First-principles data

Mg2Y2Rh4Sn3Si [Cm] / DFT (PBEsol) / volume 18.8 Å³/atom
HfNbCN [P3m1], (11-20) face, 7.8 Å film / MS1 / density of states within about 0.2 eV of the Fermi level 0.485 states/eV per atom
Gd2Ni8SiGe [Immm] / DFT (PBEsol) / volume 13.4 Å³/atom
Nb3In [P4/mmm], Ga substituting for In, 1 in 8 / r2SCAN meta-GGA / substitution energy -0.34 eV
Ru2ZnO6 [P42/mnm], (101) face, 8.1 Å film / TM (remark: doubtful: it includes the strain energy of another functional's geometry) / surface energy 1.44 J/m2
Cd5Zn3S6Te2 [R3m], neutral tellurium vacancy defect (site 1 of 2), 48-atom cell, from the pure elements / optPBE-vdW (remark: doubtful: it includes the strain energy of another functional's geometry) / defect formation energy 0.05 eV
ScNi2Sb [Fm-3m] / DFT (PBEsol) / lattice constant a 6.171 Å
LaCrCl5F [I4mm] / DFT (PBEsol) (remark: doubtful) / mean electron mass 0.91 m_e